Compound, Case, Method, Remark, Preferred charge state in the p-type limit (Fermi level at the GaN VBM) [e], Stable charge state at the CBM of GaN [e]
V_N–F complex near the Al2O3/GaN(0001) interface, "N-face GaN(000-1)/Al2O3, interface no. 2, 0.9 Å on the GaN side", HSE06, one site in one model; shallow levels aren't counted, 2, 0.00
nitrogen-vacancy–hydrogen complex near the interface of Si3N4-capped polar GaN, "GaN(0001)/a-Si3N4, Ga face, interface 1, distance 5.1 Å into a-Si3N4", HSE06, one site in one model; shallow levels aren't counted; the passivant doesn't stay bonded at the defect; includes a wider rearrangement of the stack; its rebonding leaves an atom further out short of a bond; its depth differs with its charge, 2, 0.00
interstitial O near the SiO2/GaN interfaces on both polar faces, "6.2 Å into the amorphous SiO2 from interface 1, the Ga face, (0001), of GaN against SiO2, bonded to 1 O + 1 Si at charge +1, bonded to 1 Ga + 1 Si at charge -2", r²SCAN, one site in one model; shallow levels aren't counted; its depth differs with its charge, 0.00, -2